Crystal & Case & Theory & ⁶⁹Ga nuclear quadrupole coupling eQV_zz/h [MHz] & Integrated spin magnetization in the atom's Voronoi volume [electrons] \\
\hline
GaN & iron–arsenic complex (FeGa–AsN), charge -1, spin 2, about C1 symmetry, nucleus: Ga with 4 N at 1.94 to 1.95 Å, 4.64 Å from the atom with the most spin & r²SCAN on HSE06 geometries & 1.70 & 0.010 \\